Simulation summary

At the r2SCAN+rVV10 level, Ca3MgNi2 in C2/m shows a CIE 1976 lightness of 78, a CIELAB a* of 1, a yellowness (b*) of 4 and a C* of 5.
According to r2SCAN meta-GGA, TiHfN in C2/m, No. 12 has a CIE 1976 lightness of 73, a CIELAB a* of 0.00, a yellowness (b*) of 2 and a C* of 2.
At the r2SCAN meta-GGA level, Ga2Rh in Cmcm, No. 63 shows a CIE 1976 lightness of 74, a CIELAB a* of 0.00, a yellowness (b*) of -3 and a C* of 3.
According to r2SCAN meta-GGA, CoNbZr in Fmmm, No. 69 has a CIE 1976 lightness of 82, a CIELAB a* of 3, a yellowness (b*) of 2 and a C* of 3.